Calculated properties

Formula, Space group, Method, Result
ordered BaIrSn₀.₅Si₀.₅, P4mm, r2SCAN+rVV10, 11 component of the elastic stiffness tensor in Voigt notation 114 GPa; 12 component of the elastic stiffness tensor in Voigt notation 32.0 GPa; 13 component of the elastic stiffness tensor in Voigt notation 15.5 GPa; 33 component of the elastic stiffness tensor in Voigt notation 24.0 GPa; 44 component of the elastic stiffness tensor in Voigt notation 10.5 GPa; 66 component of the elastic stiffness tensor in Voigt notation 58.3 GPa
Sr₅Sn₂As₆, Pbam, r2SCAN+rVV10 shifted to the HSE06 gap, calculated E_onset − Eg 0.23 eV; direct absorption onset at α = 10 μm⁻¹ 1.86 eV; direct absorption coefficient at 589 nm 16 per μm; ideal PCE at 0.5 μm absorber thickness (direct transitions only) 19.1 %
KCuVCl6, C2, r2SCAN+U+rVV10, TC 14 K; mean-field ordering temperature 78 K; Curie–Weiss temperature -58 K; bandwidth of spin-wave excitations 39 meV
La₂MgAg₃Ga₄, P4̄m2, DFT-r2SCAN, electric field gradient Vzz at La 7.06 ×10²¹ V/m²; asymmetry parameter η of the La EFG tensor 0.13; La quadrupolar coupling constant CQ (absolute value) 35.2 MHz; highest zero-field quadrupole resonance frequency of the La nuclei 7.53 MHz; electric field gradient Vzz at Mg -0.74 ×10²¹ V/m²; asymmetry parameter η of the Mg EFG tensor 0.00
La2Pd4PtSn3, P-4m2, DFT-r2SCAN, C_abs/V of a small sphere in water (400–700 nm) 24 μm²/μm³; C_abs/V of a small sphere in water (700–1350 nm) 6.6 μm²/μm³
KCd₅Cl₁₁, C2/m, r2SCAN+rVV10, mean Bader charge on potassium atoms 0.89 e; mean Bader charge on cadmium atoms 1.21 e; mean Bader charge on chlorine atoms -0.63 e
Sr₂PtN₂, I4/mmm, DFT-r2SCAN, Pt 5d electron count per atom (filled states) 8.4; barycentre of the filled part of the Pt 5d band referenced to the valence band edge Ev -3.66 eV; N 2p electron count per atom (filled states) 4.4; barycentre of the filled part of the N 2p band referenced to the valence band edge Ev -2.79 eV
Ba2AuZn4Ge3, P-4m2, DFT-r2SCAN, calculated bandgap energy 0.00 eV